Calculations on hexagonal close-packed yttrium(10-10) (film thickness 12.5 Å) with DFT (PBE) (remark: doubtful: it includes the strain energy of another functional's geometry) yield a γ$_{surf}$ of 1.0 J/m2.

Calculations on a nanosheet of Ga$_3$SeS$_2$ in C2/m (2 ML) with r²SCAN+rVV10 yield an E$_{vac}$ − E$_{VBM}$ of 6.0 eV.

With r2SCAN meta-GGA, we obtain for epsilon-FeSi-type nickel monosilicide(001) (film thickness 4.5 Å) a density of states within about 0.2 eV of the Fermi energy of 0.383 states/eV per atom.

Calculations on ScV$_2$N$_2$Br(11-20) in P-6m2 (film thickness 4.7 Å) with DFT (PBE) yield a nearest-neighbor distance averaged over all atoms of 2.053 angstrom, a slab thickness between the outermost nuclei of 5.261 angstrom and a closest atom–atom distance of 1.853 angstrom.

With PBEsol+D3, we obtain for In$_4$GaB$_3$Al$_2$Sb$_{10}$ in C2 (remark: doubtful: it includes the strain energy of another functional's geometry) an In$_2$Ga$_2$AlSb$_5$–In$_2$B$_2$AlSb$_5$ mixing energy (C2221 endmembers as reference) of -16.33 meV atom⁻¹.

Calculations on a neutral Sn interstitial in ZrTiSn2S8 in C2/m (24-atom cell, from the pure elements) with r2SCAN meta-GGA yield a defect formation energy of -0.3 eV.

Calculations on the (101) surface of ε-TiH2 in I4/mmm (5.1 Å film) with DFT (PBE) yield a γ$_{surf}$ of 1.3 J/m2.

With r2SCAN meta-GGA, we obtain for a neutral vacancy on the phosphorus sublattice in Mo1 O5 P1 in P4/n, tetragonal (28-atom supercell) a net spin magnetization integrated over the cell of 1.001 Bohr magnetons and a largest atomic spin magnetic moment of 0.135 Bohr magnetons.

With DFT-LDA, we obtain for fluorite-type CoSi2 in Fm-3m a density of states within about 0.2 eV of the Fermi energy of 0.350 states/eV per atom and an average Fermi velocity of 7.397 10⁵ m/s.

Calculations on the neutral cesium vacancy in CsBC$_7$ in Amm2 (36-atom cell, μ$_i$ = μ$_i$(pure element)) with r2SCAN meta-GGA (remark: doubtful: it includes the strain energy of another functional's geometry) yield a defect formation energy of 2.1 eV.

With PET-OMat-S+D3(BJ) (machine-learned potential), we obtain for Ge substituting for Al in InAl3As4 in P-43m (1 in 12) a substitution energy E$_{sub}$ of 1.3 eV.

Calculations on LaY$_3$O$_6$(010) in Cm (film thickness 3.7 Å) with DFT (PBE) (remark: doubtful: it includes the strain energy of another functional's geometry) yield a γ$_{surf}$ of 1.0 J/m2.